Formula; Space group; System; Functional; Result
Sn3Cu2Tl2Se8; #12; -; r2SCAN meta-GGA; "crystallographic density Dx 5.90 g cm⁻³; energy above the convex hull of competing phases 26 meV/atom; cohesive energy (E_coh) 3.20 eV atom⁻¹"
SbAsO4; #11; -; r2SCAN meta-GGA; "crystallographic density Dx 4.72 g cm⁻³; energy above the convex hull of competing phases 21 meV/atom; cohesive energy (E_coh) 4.17 eV atom⁻¹"
Ag5Yb; #191; -; r2SCAN meta-GGA; "crystallographic density Dx 9.60 g cm⁻³; energy above the convex hull of competing phases 31 meV/atom; cohesive energy (E_coh) 2.87 eV atom⁻¹; Fermi-level density of states 0.48 per eV per atom"
SnCa3S4; #160; -; r2SCAN+rVV10; "crystallographic density Dx 3.27 g cm⁻³; energy above the convex hull of competing phases 25 meV/atom; cohesive energy (E_coh) 4.77 eV atom⁻¹"
Sn3PtS2; #155; -; r2SCAN meta-GGA; "crystallographic density Dx 7.73 g cm⁻³; energy above the convex hull of competing phases 268 meV/atom; cohesive energy (E_coh) 3.82 eV atom⁻¹; Fermi-level density of states 0.33 per eV per atom"
Ir2Rh3Sr2B4; #69; -; DFT (PBEsol); "crystallographic density Dx 9.75 g cm⁻³; Fermi-level density of states 0.42 per eV per atom"
Rh2PtSrO6; #65; -; r2SCAN meta-GGA; "crystallographic density Dx 8.11 g cm⁻³; energy above the convex hull of competing phases 25 meV/atom; cohesive energy (E_coh) 4.89 eV atom⁻¹; Fermi-level density of states 0.36 per eV per atom"
CsCON; #161; non-spin-polarized; r2SCAN meta-GGA; "crystallographic density Dx 3.67 g cm⁻³; cohesive energy (E_coh) 5.08 eV atom⁻¹"